Simulation summary

With MS-B86bl, we obtain for a slab cut parallel to the (100) plane of Ca-Au-Ga-Al compound CaAu₂GaAl (about 8 Å thick) an electron work function of 3.82 eV.